PdCu6Ge2 [Immm]; r2SCAN; permittivity at 633 nm (ε1) -10; permittivity at 633 nm (ε2) 15
BaAgO2 [P4/mmm]; r2SCAN; reflectance (450 nm) 13 %; reflectance (550 nm) 22 %; reflectance (633 nm) 43 %; reflectance (650 nm) 45 %
K2MgHgF6 [Fm-3m]; r2SCAN; electron density of states mass 0.64 m_e; effective density of conduction states at 300 K 1.3e+19 per cm³; distance to the next conduction band 4.95 eV; hole mass 5.9 m_e; hole density of states mass 21 m_e; effective density of valence states at 300 K 2.3e+21 per cm³
RbMnScSe3 [Cmcm]; r²SCAN+rVV10 shifted to the HSE06 gap; refractive index at long wavelengths 2.42; electronic permittivity 5.84; refractive index at 589 nm 2.66; birefringence at long wavelengths 0.258; birefringence at 589 nm 0.425; onset of direct absorption at 1 per μm 2.74 eV